- In7 Pt4 Y3 (space group C2/m, no. 12): r2SCAN small-sphere absorption in water over the 400–700 nm range 20 μm²/μm³, small-sphere absorption in water over the 700–1350 nm range 4.4 μm²/μm³
- YP3O9 (space group P21/m): r²SCAN shifted to the HSE06 gap lowest photon energy with direct absorption coefficient α$_{dir}$ ≥ 1 μm⁻¹ 8.42 eV, calculated absorption edge offset above E$_{g}$ 0.63 eV, lowest photon energy with direct absorption coefficient α$_{dir}$ ≥ 10 μm⁻¹ 8.71 eV, direct optical absorption coefficient α at λ = 589 nm 0.00 per μm, ideal solar cell efficiency for a 0.5 μm thick absorber with direct absorption only 0.0 %